Computed values

| Crystal | Symmetry | Case | Theory | Average distance from Sb to its 5 nearest neighbors [Å] | Average distance from Bi to its 5 nearest neighbors [Å] |
|---|---|---|---|---|---|
| La2Rh2Pd2BiSbAs2 | P21/m, no. 11 | 2 + 2 superlattice | DFT (r2SCAN) | 2.657 | 2.765 |